Calculated properties

compound  space group  theory  result
CaH4I2O10·4H2O  C2/c, monoclinic  r²SCAN+rVV10  DOS effective mass md* of the conduction band 0.86 m_0; NC (300 K) 2e+19 cm⁻³; energy of the next conduction band above the lowest one 0.43 eV; hole effective mass mp* 13 m_0; mdh* 13 m_0; valence band effective density of states Nv at room temperature 1.2e+21 cm⁻³
ScV2O6  Cm, monoclinic  r²SCAN+U  DOS effective mass md* of the conduction band 8.7 m_0; NC (300 K) 6.4e+20 cm⁻³; energy offset of the next same-spin conduction band 0.03 eV; hole effective mass mp* 15 m_0; mdh* 14 m_0; valence band effective density of states Nv at room temperature 1.4e+21 cm⁻³
CsAuSnSe3  C2/m, monoclinic  r²SCAN+rVV10  DOS effective mass md* of the conduction band 0.75 m_0; NC (300 K) 1.6e+19 cm⁻³; energy of the next conduction band above the lowest one 0.04 eV; hole effective mass mp* 0.90 m_0; mdh* 2.4 m_0; valence band effective density of states Nv at room temperature 9.6e+19 cm⁻³
Nd4PdO7  P-1  r²SCAN  DOS effective mass md* of the conduction band 3.2 m_0; NC (300 K) 1.4e+20 cm⁻³; energy of the next conduction band above the lowest one 1.70 eV; hole effective mass mp* 12 m_0; mdh* 8.9 m_0; valence band effective density of states Nv at room temperature 6.6e+20 cm⁻³
FrSc5S8  C2/m, monoclinic  r²SCAN  DOS effective mass md* of the conduction band 2.5 m_0; NC (300 K) 9.8e+19 cm⁻³; energy of the next conduction band above the lowest one 0.29 eV; hole effective mass mp* 0.78 m_0; mdh* 1.4 m_0; valence band effective density of states Nv at room temperature 4e+19 cm⁻³
Na2CeMnSe4  P2/m, monoclinic  r²SCAN  DOS effective mass md* of the conduction band 29 m_0; NC (300 K) 3.9e+21 cm⁻³; energy offset of the next same-spin conduction band 0.00 eV; hole effective mass mp* 1.3 m_0; mdh* 2.5 m_0; valence band effective density of states Nv at room temperature 1e+20 cm⁻³
VIrSi  F-43m, cubic  r²SCAN  DOS effective mass md* of the conduction band 0.87 m_0; NC (300 K) 2e+19 cm⁻³; energy of the next conduction band above the lowest one 1.30 eV; hole effective mass mp* 0.89 m_0; mdh* 4.3 m_0; valence band effective density of states Nv at room temperature 2.3e+20 cm⁻³
NaNdFeWO6  P21, monoclinic  r²SCAN+U  DOS effective mass md* of the conduction band 12 m_0; NC (300 K) 1.1e+21 cm⁻³; energy offset of the next same-spin conduction band 0.00 eV; hole effective mass mp* 7.7 m_0; mdh* 16 m_0; valence band effective density of states Nv at room temperature 1.5e+21 cm⁻³
Cs3LaF7  Cm, monoclinic  r²SCAN  DOS effective mass md* of the conduction band 21 m_0; NC (300 K) 2.4e+21 cm⁻³; hole effective mass mp* 3.8 m_0; mdh* 5.5 m_0; valence band effective density of states Nv at room temperature 3.2e+20 cm⁻³; separation of the two highest valence bands in the VBM spin channel 0.05 eV
FeTiSbO6  P-31c  r²SCAN+U  DOS effective mass md* of the conduction band 12 m_0; NC (300 K) 1.1e+21 cm⁻³; energy offset of the next same-spin conduction band 0.02 eV; hole effective mass mp* 2.3 m_0; mdh* 8.4 m_0; valence band effective density of states Nv at room temperature 6.1e+20 cm⁻³
CsEuBr3  Pnma, orthorhombic  r²SCAN+rVV10  DOS effective mass md* of the conduction band 0.23 m_0; NC (300 K) 2.7e+18 cm⁻³; energy offset of the next same-spin conduction band 0.06 eV; separation between Ec↑ and Ec↓ 0.17 eV; hole effective mass mp* 25 m_0; mdh* 17 m_0
Co7O2(AsO6)(AsO4)  Imma, orthorhombic  r²SCAN+U  DOS effective mass md* of the conduction band 0.41 m_0; NC (300 K) 6.5e+18 cm⁻³; energy offset of the next same-spin conduction band 0.82 eV; hole effective mass mp* 16 m_0; mdh* 9.2 m_0; valence band effective density of states Nv at room temperature 7e+20 cm⁻³
CsTl2V3F12  R-3m, rhombohedral  r²SCAN+U  DOS effective mass md* of the conduction band 5.6 m_0; NC (300 K) 3.4e+20 cm⁻³; energy offset of the next same-spin conduction band 0.11 eV; separation between Ec↑ and Ec↓ 1.32 eV; hole effective mass mp* 6.1 m_0; mdh* 5.0 m_0
NaCl-type TbN  -  r²SCAN  DOS effective mass md* of the conduction band 0.52 m_0; NC (300 K) 9.4e+18 cm⁻³; hole effective mass mp* 0.46 m_0; mdh* 1.2 m_0; valence band effective density of states Nv at room temperature 3.2e+19 cm⁻³; energy separation between the two highest valence bands 0.00 eV
CsK2TlCl4  P2/m  r²SCAN+rVV10  DOS effective mass md* of the conduction band 0.74 m_0; NC (300 K) 1.6e+19 cm⁻³; energy of the next conduction band above the lowest one 0.84 eV; hole effective mass mp* 3.6 m_0; mdh* 4.4 m_0; valence band effective density of states Nv at room temperature 2.3e+20 cm⁻³
PbPuTiO6  P-31c  r²SCAN  DOS effective mass md* of the conduction band 23 m_0; NC (300 K) 2.8e+21 cm⁻³; energy offset of the next same-spin conduction band 0.00 eV; separation between Ec↑ and Ec↓ 0.63 eV; hole effective mass mp* 1.7 m_0; mdh* 1.2 m_0